OH-terminated α-cristobalite SiO2(101) with 4.9 OH nm⁻² as single silanols, reaction O-AlCl(OH)* + H2O → O-Al(OH)2* + HCl (co-reactant's ligand exchange; following O-H* + AlCl3 → O-AlCl2* + HCl and then O-AlCl2* + H2O → O-AlCl(OH)* + HCl; the grafted Al is bonded to one O and one OH of the surface), 1.63 nm² supercell by transition-state theory on r²SCAN+rVV10 (remark: this method missed its lab check on barriers; a higher saddle may lie on the way; the products lie above the transition state) -> base-10 logarithm of the forward reaction rate (s⁻¹ per vacant site) for the gaseous reactant at 1 Torr and 200 °C 1.3, base-10 logarithm of the forward reaction rate (s⁻¹ per vacant site) for the gaseous reactant at 1 Torr and 300 °C 1.3, base-10 logarithm of the forward reaction rate (s⁻¹ per vacant site) for the gaseous reactant at 1 Torr and 400 °C 1.4, lg(k/s⁻¹) for passage over the barrier from the adsorbed state at 100 °C -0.6, lg(k/s⁻¹) for passage over the barrier from the adsorbed state at 200 °C 2.2, lg(k/s⁻¹) for passage over the barrier from the adsorbed state at 300 °C 4.0
Si(100)-(2×1):I with one I per dimer atom, etch step (*Si)2(*SiI)SiI + H2O(g) → (*Si)2(*SiI)Si(OH) + HI(g) (H2O replacing I), 1.18 nm² surface cell by transition-state theory on RPBE//r²SCAN+rVV10 (remark: r2SCAN+rVV10 missed its lab check on barriers; a higher saddle may lie on the way; includes the strain of a crowded layer) -> base-10 logarithm of the reaction rate in s⁻¹ per unoccupied site, starting from the gaseous reactant at 1 Torr and 25 °C -20.6, base-10 logarithm of the reaction rate in s⁻¹ per unoccupied site, starting from the gaseous reactant at 1 Torr and 250 °C -11.2, base-10 logarithm of the reaction rate in s⁻¹ per unoccupied site, starting from the gaseous reactant at 1 Torr and 600 °C -6.1
(110)-oriented germanium in which every top surface atom carries one H atom, etch step (*Ge)(*GeH)2GeBr + H2O(g) → (*Ge)(*GeH)GeBr(OH) + *GeH2 (H2O breaking the Ge-Ge chain bond), 1.36 nm² surface cell by transition-state theory on r²SCAN+rVV10 (remark: this method missed its lab check on barriers) -> base-10 logarithm of the reaction rate in s⁻¹ per unoccupied site, starting from the gaseous reactant at 1 Torr and 25 °C -35.8, base-10 logarithm of the reaction rate in s⁻¹ per unoccupied site, starting from the gaseous reactant at 1 Torr and 250 °C -19.4, base-10 logarithm of the reaction rate in s⁻¹ per unoccupied site, starting from the gaseous reactant at 1 Torr and 600 °C -10.5, log10 of the rate constant in s⁻¹ for passage from the adsorbed state through the TS at 25 °C -30.3, log10 of the rate constant in s⁻¹ for passage from the adsorbed state through the TS at 250 °C -12.8